Simulation summary

Pr2ZrS5 (Pnma) (at 300 K) was studied in r²SCAN, where its cubic forces at classical thermal displacements percent of harmonic equals 16, its four phonon percent of heat carrying phonons scattering equals 3 and its tunnelling percent of conductivity equals 10.
SrGd2O4 (Fd-3m) (at 300 K) was studied in r²SCAN, where its cubic forces at classical thermal displacements percent of harmonic equals 16, its four phonon percent of heat carrying phonons scattering equals 4 and its tunnelling percent of conductivity equals 4.